Calculated properties

Within HSE06, the point defect La$_{Hf}$ in hafnium zirconate (HfZrO$_{4}$) (space group Pc, #7) (polar orthorhombic phase, Hf and Zr in alternate (001) planes, charge +1, spin 1, about C1 symmetry, nucleus: Zr with 7 O at 2.03 to 2.28 Å, 8.3 Å from the atom with the most spin) (remark: a lower, rearranged state exists; the defect's images may have set the spin's place) is found to have a net f spin on the atom (in its PAW sphere) of 0.001 electrons.